Formula	Space group	Functional	Result
AgMgF5	No. 2	r²SCAN	crystallographic density Dx 4.04 g/cm3; decomposition energy ΔEd (compound minus competing phases) 21 meV per atom; E_coh 3.57 eV/atom
W2Mn3Os	No. 194	r²SCAN	crystallographic density Dx 14.74 g/cm3; decomposition energy ΔEd (compound minus competing phases) 113 meV per atom; E_coh 5.57 eV/atom; total density of states (TDOS) at EF 0.73 per eV per atom
ScAl4C4	P-3m1	r²SCAN	crystallographic density Dx 3.16 g/cm3; decomposition energy ΔEd (compound minus competing phases) 154 meV per atom; E_coh 5.70 eV/atom; total density of states (TDOS) at EF 0.34 per eV per atom
TbVO4	No. 141	r²SCAN	crystallographic density Dx 5.65 g/cm3; decomposition energy ΔEd (compound minus competing phases) -211 meV per atom
TaCu3	No. 123	r²SCAN	crystallographic density Dx 11.69 g/cm3; decomposition energy ΔEd (compound minus competing phases) 56 meV per atom; E_coh 4.86 eV/atom; total density of states (TDOS) at EF 0.46 per eV per atom
LuS2	No. 12	vdW-DF3-opt2	crystallographic density Dx 5.77 g/cm3; decomposition energy ΔEd (compound minus competing phases) 65 meV per atom
CaPr3Ni4	No. 187	r²SCAN	crystallographic density Dx 5.73 g/cm3; decomposition energy ΔEd (compound minus competing phases) 0 meV per atom; total density of states (TDOS) at EF 0.72 per eV per atom
W4O7	No. 227	r2SCAN+U	crystallographic density Dx 11.60 g/cm3; decomposition energy ΔEd (compound minus competing phases) 135 meV per atom